[harmonic transition-state theory on r2SCAN+rVV10//rev-vdW-DF2] the reaction SiHCl3* → SiHCl2* + Cl* on Si-terminated TaSi2(10-12) precovered with 7.9 CH3O per nm², 1.53 nm² cell (remark: the same calculation in rev-vdW-DF2 missed its lab check on clean surfaces' barriers; the layer has a lower arrangement that the search missed; the surface itself rearranges; counts from the reactant's rearranged layer; the top may be too high, as its layer is in a higher form than the reactant's; the search may have missed a lower arrangement of the layer; may include a further rebuilding of the surface; the barrier may be too low, as DFT didn't follow the whole path): common logarithm of the reaction probability per surface collision from the gas phase at 300 °C, layer blocking not included = -7.8
[r2SCAN + one-dimensional multiphonon theory with HSE06 coupling] 4H-SiC in P63mc, Be on Si's site next to Ti on Si's site, on the hexagonal site of Si and the quasi-cubic site of Si, net spin 2 μB at charge 0 and 1 μB at charge -1 (remark: the spin is unsure; the carrier changes its orbital on the way; from an extrapolated curve; near or past the s-wave limit, so it only shows fast capture; such values missed their lab check badly, and real capture can be far faster): direct MPE hole capture cross section at 300 K (initial charge -1) = 5.3e-13 cm²
[r2SCAN with half a core hole] amorphous indium-gallium oxide (1:1 In:Ga), O atom (neighbours Ga at 1.84 Å (which has 4 O), Ga at 1.85 Å (4 O), In at 2.20 Å (6 O)), sample 6, generated by quenching, no defect introduced, smeared by 1 eV, energy axis anchored to the peak position measured for ZnO (remark: such values missed their lab check; a learned potential made the glass): O K-edge absorption onset at a cross section of 0.25 Mb = 532.72 eV, normalized first moment of the O K-edge XAS spectrum over 528–548 eV = 539.21 eV, O K-edge XAS peak position (1st of 2 peaks) = 534.5 eV, position of the 2nd of 2 oxygen K-edge absorption peaks = 538.9 eV
[LAK + Landauer transport] B substituting for Si at the Σ9 (221)[1-10] symmetric tilt grain boundary of fluorite CoSi₂, solute coverage of 2.36 nm⁻² (remark: the same calculation in r2SCAN missed its lab check on pure metals' clean boundaries; may not be converged): segregation-induced change in GB specific resistance = -0.020 fΩ m², area-specific resistance = 2.03 fΩ m², ⟨R⟩, average electron reflection probability = 62.1 %, Landauer conductance per unit area = 0.3059 ×10¹⁵ S/m²
[rev-vdW-DF2] N absorbed interstitially below the stepped Ir(211) surface, 4 N adatoms per cell (5.5 nm⁻²), the most weakly bound one moved to its preferred subsurface site no deeper than 2.15 Å while the rest remain adsorbed: greatest distance moved by a host atom under the combined influence of the cell's N atoms = 0.86 Å, energy cost of the host-lattice distortion caused by all N atoms in the cell together = 2.83 eV
[transition-state theory on r2SCAN+rVV10] amorphous SiO_x network with stoichiometry x = 1.75 (represented by Si₄₀O₇₀), reaction Si-Si + HCl → Si-Cl + H-Si of one molecule with one Si-Si bond, one 2.3 Å Si–Si bond chosen for a low-energy product, attacked Si bonded to 3 O and 1 Si, leaving Si bonded to 3 O and 1 Si at 110°, 110° and 111° to the bond (remark: not checked against measurements; the glass is a bond-switching model; other bonds change too; the highest of 2 saddles; no tunnelling or back reaction): log10 of the frequency factor in s⁻¹ at 900 °C, zero-point term included = 11.7
[DFT-HSE06] hexagonal La₂O₃ in P-3m1, Sn-for-La substitution, spin magnetic moments of 0 and 1 μB in charge states -1 and -2, respectively, metastable in charge state -1 (remark: one charge is never the lowest (negative U); such values missed their lab check): E(q = -1, R_eq of q = -2) − E(q = -1, R_eq of q = -1) = 1.83 eV
[rev-vdW-DF2 on r2SCAN+rVV10 geometries] amorphous phase of ZnSnO₃, reaction Zn-O + H2 → Zn-H + H-O of one molecule with one Zn-O bond, attack at the Zn of one ZnO4 unit, on a typical 1.99 Å bond whose leaving O is shared by 4 Zn at 90°, 109° and 113° to it (remark: barely checked against measurements; a learned potential made the glass; other bonds change too; probably about 0.2 eV too low, to judge by coupled cluster on molecules; the search is unsure in glasses with a metal; reducing the cations instead may be far more favourable; a higher saddle may lie on the way): ΔE‡ (relative to the separated gas molecule and glass) = 1.76 eV